Calculated properties

Within r2SCAN, Ho$_6$Ni$_6$In$_6$H (P$\bar{6}$) (no spin) is found to have a crystal density of 9.51 g/cm3 and an electronic DOS g(E$_F$) of 0.753 per eV per atom.

Within r2SCAN, Sr$_2$RhCu$_2$ (Immm) is found to have a crystal density of 6.10 g/cm3, a decomposition energy (negative if stable) of 47 meV atom⁻¹, a cohesive energy of 3.50 eV atom⁻¹ and an electronic DOS g(E$_F$) of 0.42 per eV per atom.